At the r2SCAN meta-GGA level, a zirconium-on-strontium substitution in cubic strontium titanium oxide [Pm3̄m] shows a d_min(Zr–O), q = +2 of 2.08 Å and a Δr(Zr) from the lattice site, q = +2 of 0.71 Å. At the HSE06 hybrid DFT level, a zirconium-on-titanium substitution in anatase titania [I4₁/amd] (remark: this charge state isn't settled) shows a d_min(Zr–O), q = +2 of 1.97 Å, a Δr(Zr) from the lattice site, q = +2 of 0.07 Å, a d_min(Zr–O), q = 0 of 2.03 Å and a Δr(Zr) from the lattice site, q = 0 of 0.00 Å. According to DD-RSH-CAM, a zirconium-on-tungsten substitution in tungstic oxide [P2₁/c] (remark: this charge state isn't settled) has a d_min(Zr–O), q = +2 of 1.91 Å, a Δr(Zr) from the lattice site, q = +2 of 0.64 Å, a d_min(Zr–O), q = +1 of 1.92 Å, a Δr(Zr) from the lattice site, q = +1 of 0.46 Å, a d_min(Zr–O), q = -2 of 1.92 Å and a Δr(Zr) from the lattice site, q = -2 of 0.08 Å. At the DD-RSH-CAM level, a zirconium-on-silicon substitution in alpha-quartz silicon dioxide [P3₂21] shows a d_min(Zr–O), q = +2 of 1.85 Å, a Δr(Zr) from the lattice site, q = +2 of 1.64 Å, a d_min(Zr–O), q = +1 of 1.87 Å, a Δr(Zr) from the lattice site, q = +1 of 1.30 Å, a d_min(Zr–O), q = 0 of 1.91 Å and a Δr(Zr) from the lattice site, q = 0 of 0.20 Å.